First-principles data

Q: What does r²SCAN give for monoclinic ordered ZnSiAs1.5P0.5 in C2, no. 5?
A: The C11 is 149 GPa, the C12 is 57.7 GPa, the C13 is 37.8 GPa, the C22 is 129 GPa, the C23 is 56.1 GPa and the C33 is 149 GPa.

Q: What does r²SCAN give for Ba3Ta6Si4O26 in P-62m?
A: The C11 is 261 GPa, the C12 is 90.4 GPa, the C13 is 18.5 GPa, the C33 is 237 GPa and the C44 is 64.8 GPa.